First-principles data

Within r²SCAN+rVV10, Al/Cl co-doped o-Hf0.5Zr0.5O2 (nonpolar Pbcn, Al on 6.25% of cation sites, Cl on 3.12% of anion sites) (stress-free, one quasi-random Hf15Zr15Al2O62Cl2 cell) is found to have an effective coordination number around O of 2.9, an average bond distance of O to its bonded neighbors of 2.074 Å, an effective coordination number around Cl of 3.0 and an average bond distance of Cl to its bonded neighbors of 2.469 Å.

Within r²SCAN+rVV10, Zn0.67Mg0.33O, layered hexagonal, buckling suppressed by constraint, In dopant on 8.33% and compensating V_cation on 4.17% of cation sites (stress-free, one quasi-random Zn26Mg16In4O48 cell) is found to have an effective coordination number around O of 4.5 and an average bond distance of O to its bonded neighbors of 2.039 Å.

Within r²SCAN+rVV10, Mg-Mo co-doped m-ZrO2 (P21/c), 6.25 cat% Mg and 6.25 cat% Mo (stress-free, one quasi-random Zr28Mg2Mo2O64 cell) is found to have an effective coordination number around O of 3.3 and an average bond distance of O to its bonded neighbors of 2.119 Å.

antipolar orthorhombic Pbca ZrO2 with cation fractions of 6.25% calcium and 6.25% molybdenum (stress-free, one quasi-random Zr28Ca2Mo2O64 cell) was studied in r²SCAN+rVV10, where its effective coordination number around O equals 3.3 and its average bond distance of O to its bonded neighbors equals 2.128 Å.